Calculated properties

formula & space group & theory & result \\
\hline
Li2Sr3 & P42/mnm & r²SCAN & density of electronic states at ε$_{F}$ 0.75 per eV per atom \\
AgLa$_{4}$ & I4/mmm, No. 139 & r²SCAN & density of electronic states at ε$_{F}$ 0.85 per eV per atom \\
Ba3Ag2Sn9 & Immm & r²SCAN & avg. Bader charge (Ba) 1.23 e; avg. Bader charge (Ag) -0.28 e; avg. Bader charge (Sn) -0.35 e \\
In$_{3}$Co$_{28}$La$_{18}$ & I4/mmm, No. 139 & r²SCAN & number of 5s electrons per indium atom in filled states 1.2; indium 5s band centre (filled states only, Fermi level at zero) -5.15 eV; number of 5p electrons per indium atom in filled states 2.1; indium 5p band centre (filled states only, Fermi level at zero) -1.40 eV \\
IrY$_{4}$Cl$_{5}$ & C2/m, No. 12 & r2SCAN+rVV10 & density of electronic states at ε$_{F}$ 0.35 per eV per atom \\
In$_{3}$Cu$_{8}$Hf & R3m, No. 160 & r²SCAN & interband imaginary permittivity ε″ at 3 eV 15; interband imaginary permittivity ε″ at 5 eV 7.6 \\
LaFe & R-3m & r2SCAN+rVV10 & Re(ε) at 633 nm -1.8; optical dielectric constant (imaginary part, 633 nm) 22 \\
Cu7Ag3 & P4/mmm & r²SCAN & avg. Bader charge (Cu) 0.01 e; avg. Bader charge (Ag) -0.03 e \\
Ir$_{2}$Fe & P$\bar{3}$m1, No. 164 & r²SCAN & small-sphere absorption in water over the 400–700 nm range 10 μm²/μm³; small-sphere absorption in water over the 700–1350 nm range 2.1 μm²/μm³ \\
BaPdAl2 & Cmcm & r²SCAN & V/N 24.7 Å³/atom \\
Ga$_{2}$NiTa$_{6}$ & P$\bar{6}$2m, No. 189 & r²SCAN & density of electronic states at ε$_{F}$ 0.50 per eV per atom \\
C$_{15}$H$_{17}$NO & P2$_{1}$, No. 4 & r2SCAN+rVV10 & E(VB) − E(VB−1) 0.02 eV \\
TaKS$_{4}$ & C2/c, No. 15 & r2SCAN+rVV10 & avg. Bader charge (K) 0.84 e; avg. Bader charge (Ta) 2.18 e; avg. Bader charge (S) -0.76 e \\
MnN$_{2}$Se$_{2}$ & C2/m, No. 12 & r2SCAN+rVV10 & saturation magnetic polarisation J$_{s}$ 0.33 T; spin polarization at the Fermi level 99 % \\
SmKTe$_{2}$ & R$\bar{3}$m, No. 166 & r2SCAN+rVV10 & Pugh's ductility index (B/G) 1.58; longitudinal sound velocity v$_{L}$ 3.35 km s⁻¹; v$_{t}$ 1.96 km s⁻¹; mean sound velocity v$_{m}$ 2.17 km s⁻¹; Debye temperature θ$_{D}$ 196 K; glass limit of κ$_{lat}$ 0.37 W/m-K \\
CaHfAs$_{2}$O$_{8}$ & I$\bar{4}$m2, No. 119 & r²SCAN & distance between the nearest arsenic and oxygen atoms 1.68 Å; distance between the nearest hafnium and oxygen atoms 2.18 Å; distance between the nearest calcium and oxygen atoms 2.27 Å \\